Calculated properties

## tetragonal O9 Sr3 Ti2 Zr1 in #123
PBEsol results
enthalpy of formation: -3.29 eV per atom